clean α-Al₂O₃(0001), surface Al atom (bonded to 3 O, and to O of the adsorbate; 0.3 Å above the adsorbate-free surface's top heavy atom) beside reacted hexafluoroacetylacetone (enol) (split into C5HF6O2 (on Al) and H (on O)), adsorption density 0.73 nm⁻²; r2SCAN+rVV10 (remark: other products may be lower); shortest Al–O bond length: 1.72 angstrom; largest bonded Al–O distance: 1.73 angstrom; length of the Al-O bond to the adsorbed species: 1.95 angstrom